r2SCAN run on (010)-oriented Ti6Sn2O surface (I4/mmm) finished: surface energy per unit area = 1.58 J/m²
r2SCAN+U run on HfVBr6 (R3) finished: ΔH_f = -1.47 eV/atom